Calculated properties

vdW-DF3-opt1 run on trigonal Zr3TiAs4 (P3m1) finished: cell volume per atom = 19 Å³/atom
GAM run on AuInGeSe4 (I-4), on the lattice of AgInGeSe4 finished: conduction-band effective mass = 0.10 m₀
SevenNet-l3i5 (machine-learned potential) run on CoW (Pm-3m) (remark: not the ground state) finished: E_form = 0.3 eV atom⁻¹
r2SCAN meta-GGA run on tetragonal HfZrIr2Co2In2 (P-4m2), (001) biaxial strain, ε∥ = -2.4%, ε⊥ = 0 finished: net magnetization = 0.3 Bohr magnetons per atom
DFT-LDA run on monoclinic KAgCdS2 (P2/c) finished: conduction-band effective mass = 0.39 m₀
DFT (PBEsol) run on tetragonal HfTaNb2Ni4Si8 (I4mm), NM calculation finished: a = 5.052 angstrom, lattice parameter c = 17.21 angstrom, volumetric mass density = 7.598 g/cm3, average nearest-neighbour interatomic distance = 2.440 angstrom
DFT-LDA run on orthorhombic C3H5N3O8 (Cmc21) finished: theoretical direct gap Eg,dir = 3.424 eV
r2SCAN+rVV10 run on Mg3CdSn2Se6 (P4mm) finished: electronic density of states near the Fermi level (within about 0.4 eV) = 0.076 states/eV per atom
DFT (PBEsol) run on monoclinic H8Ni3P2O12 (P21/c) finished: net magnetization = 0.2 Bohr magnetons per atom
MS-B86bl run on Hf2TiSe4Te2 (Cm) (remark: doubtful: it includes the strain energy of another functional's geometry) finished: E_form = -1.1 eV atom⁻¹
DFT (PBEsol) run on hexagonal Zr2FeSi3 (P63/mmc) finished: cell volume per atom = 14 Å³/atom
PET-MAD-S 1.6 (machine-learned potential) run on rhombohedral In4AlN4Sb (R3m), +2% (0001) biaxial strain finished: cell volume per atom = 18 Å³/atom
PET-MAD-S 1.6 (machine-learned potential) run on monoclinic MgCdAgInS4 (Cm), +3.6% [001]/[010] shear strain finished: energy relative to the unstrained structure = 1.334 meV per atom, shear stress = 0.515 GPa
PET-OMAD-S+D3(BJ) (machine-learned potential) run on trigonal Cd2Al2Se3Te2 (P-3m1) finished: E_form = -0.4 eV atom⁻¹
MS2 run on tetragonal V3Nb5 (P4/mmm) finished: electronic density of states near the Fermi level (within about 0.2 eV) = 1.686 states/eV per atom
DFT (PBEsol) run on tetragonal VMnGa (I4mm) finished: single-crystal elastic constant C13 = 143.9 GPa, single-crystal elastic constant C33 = 285.5 GPa, single-crystal elastic constant C44 = 93.69 GPa, ν_VRH = 0.297, longitudinal sound velocity vl (polycrystalline) = 6.421 km/s, polycrystalline transverse sound velocity = 3.448 km/s
r2SCAN meta-GGA run on rhombohedral Pb3CdSe2Te2 (R-3m), -0.75% (11-20) biaxial strain finished: cell volume per atom = 30 Å³/atom
DFT (PBEsol) run on Ru5Pt2Si2Ge2 (P3m1) finished: cell volume per atom = 15 Å³/atom
HSE06 hybrid DFT run on Li2InGaS4 (I-42m) finished: theoretical band gap Eg = 3.2 eV
r2SCAN meta-GGA run on rhombohedral Lu2MoWN6 (R3) finished: onset energy of strong light absorption (abs. coeff. 10/μm) = 1.936 eV, R(589 nm) = 42.46 %, optical constant n at 589 nm = 4.517, optical constant n at 193 nm = 2.264, optical constant k at λ = 193 nm = 1.557
PET-MAD-S 1.6+D3(BJ) (machine-learned potential) run on C18H10Cl2N2O4 (P21/c), at 2 GPa finished: lowest optical phonon frequency at Γ (imaginary shown as negative) = 50.36 cm^-1
HSE06 hybrid DFT run on monoclinic In5Ga3P4As4 (Cm) finished: shortest bond length from Ga to its first coordination sphere = 2.391 angstrom, maximum first-shell bond length around gallium = 2.497 angstrom
DFT (PBEsol) run on rhombohedral Na2MgHgF6 (R3), R3 configuration, 77% heteroatomic pairs finished: cell volume per atom = 13 Å³/atom
DFT (PBEsol) run on trigonal Fe2Ga3 (P-3m1) finished: lowest optical phonon frequency at Γ (imaginary shown as negative) = 92.54 cm^-1